Computed values

When InGa2PSbAs (P1) is calculated with PET-OMAD-S (machine-learned potential), the atomic volume is 25.3 Å^3/atom.